A free-standing 2D crystal of Al2SeS (P6_3mc) (1L) was studied in PBEsol+D3(BJ) (remark: doubtful), where its ionization energy equals 6.12 eV.
A neutral Ta vacancy in monoclinic LaTaO4 (P21/c) (24-atom cell) was studied in DFT (PBEsol), where its mean outward shift of the defect site's first shell of neighbours equals -0.188 Å and its largest shift of a host atom equals 1.378 Å.
The (010) facet of Al3Ga2 (C2/m) (film thickness 8.8 Å) was studied in DFT (PBE), where its theoretical band gap equals 0.00 eV.
A neutral F interstitial in Si2GeO6 (C2) (36-atom cell, from the pure elements) was studied in SevenNet-l3i5 (machine-learned potential), where its formation energy equals 0.02 eV.
Al substituting for Ga (site 3 of 4) in Ga6P5As (R3) (1 in 12) was studied in HSE06@PBE, where its theoretical widest gap near the Fermi level equals 1.964 eV and its theoretical gap between filled and empty levels equals 1.964 eV.
Within DFT (PBE), the (10-10) facet of Ga2Ca (P6_3/mmc) (film thickness 3.9 Å) is found to have a surface energy of 0.92 J/m².
The point defect V(P)⁰ (site 1 of 2) in Al5P2As3 (R3m) (relative to the pure elements, supercell of 40 atoms) was studied in SevenNet-0+D3(BJ) (machine-learned potential), where its formation energy equals 3.74 eV.
The point defect P(Ga)⁰ (next to 1 P and 3 Sb) in Ga2PSb (R3m) (28-atom supercell) was studied in DFT (PBE), where its density of states within about 0.4 eV of the Fermi level equals 0.157 states/eV per atom.
Al4GaAs5 (Imm2) was studied in DFT (PBEsol), where its hole mass (harmonic mean over directions) equals 0.202 m_e.
Within DFT (PBEsol), vanadium substituting for Sn (site 2 of 2) in Sn3HfO8 (C222) (1 out of 12) is found to have a net spin moment of the cell of 1 μB and a largest spin moment on one atom of 0.728 μB.
Within r²SCAN+rVV10, P substituting for Se in MoSSe (P-6m2) (1 in 8) is found to have a substitution energy of 1.42 eV.
The point defect Hf(Ti) (14-fold site) in Ti (Cmmm) (+3% biaxial strain in the (10-10) plane, 1/36 doping) was studied in PET-MAD-S 1.6 (machine-learned potential), where its substitution energy equals 0.02 eV.
The (100) surface of Ni2GeSi (Pmn21) (5.1 Å film) was studied in DFT (PBE), where its mean distance to the nearest neighbour equals 2.287 Å, its distance between the film's outermost nuclei equals 3.353 Å and its shortest distance between two atoms equals 2.243 Å.
Ge2Sb2Te5 (Cm) was studied in DFT (PBE), where its lattice constant a equals 13.68 Å, its lattice constant b equals 6.121 Å and its lattice constant c equals 9.653 Å.
A free-standing 2D crystal of PtZrSe4 (P2/m) (1L) was studied in DFT (LDA), where its electron affinity equals 5.28 eV.
Sn2HfSe6 (C2/m) was studied in PBE+D3(BJ), where its mean spacing of the layers equals 6.057 Å.
Nb2SrBaO6 (P4/mmm) was studied in SevenNet-0 (machine-learned potential), where its shear modulus (Hill average) equals 70.58 GPa, its Young's modulus (Hill average) equals 186.0 GPa, its highest zone-centre vibration of the computed cell equals 629.4 cm⁻¹, its energy of mixing from SrNbO3 and BaNbO3 in the P4/mbm structure equals 2.327 meV/atom, its Poisson's ratio (Hill average) equals 0.318 and its longitudinal speed of sound in a polycrystal equals 6.630 km/s.
CuRuTiHf (P4mm) was studied in DFT (PBEsol), where its formation energy equals -0.40 eV per atom.
Within PBE+D3(BJ), the point defect P(Se) in WSeTe (P6_3mc) (1 out of 8) is found to have a lattice constant a of 3.394 Å, a lattice constant c of 13.01 Å, a mean distance from the doped site to its 3 nearest neighbours of 2.410 Å and a change in volume per atom of -1.355 %.
PtTaAs2Br2 (Pm) was studied in DFT (PBE), where its density of states within about 0.2 eV of the Fermi level equals 0.370 states/eV per atom.
The (110) facet of full-Heusler GaZrCo2 (film thickness 8.5 Å) was studied in DFT (r2SCAN), where its density of states within about 0.2 eV of the Fermi level equals 0.545 states/eV per atom, its spin polarisation near the Fermi level equals 7.15 % and its largest spin moment on one atom equals 0.932 μB.
Pb3MgCa4Ge4 (P-43m) was studied in DFT (PBE), where its density of states within about 0.4 eV of the Fermi level equals 0.510 states/eV per atom and its highest zone-centre vibration of the computed cell equals 185.9 cm⁻¹.
The (100) facet of Pd2SrAs2 (P4/nmm) (film thickness 4.4 Å) was studied in DFT (PBEsol), where its density of states within about 0.2 eV of the Fermi level equals 0.730 states/eV per atom.
Experiment gives GaSb (F-43m) a work function of 4 eV (single crystal, (100) face, p-type). Within DFT (r2SCAN), the (100) facet of GaSb (I-4m2) (film thickness 13.6 Å) is found to have a work function of 4.29 eV.